Simulation summary

formula & space group & system & theory & Voronoi spin population of the atom [electrons] \\
\hline
diamond cubic Si & Fd-3m & B on Si's site next to interstitial C, charge 0, spin 1/2, about C2v symmetry, nucleus: Si with 4 Si at 2.34 to 2.36 Å, 6.57 Å from the atom with the most spin, mean of 4 alike & r²SCAN on HSE06 geometries & 0.005 \\